{"compound": "gaseous BMe2(O2CH)⁺", "system": "doublet, cation of: (formato)dimethylborane", "method": "ωB97X-D3(BJ)", "B–C distance (center to ligand) [Å]": 1.658, "B–O distance (center to ligand) [Å]": 1.530, "angle subtended at B by two C atoms [°]": 98, "minimum C-B-O angle [°]": 118, "θ_max(C–B–O) [°]": 119, "angle subtended at B by two O atoms [°]": 85}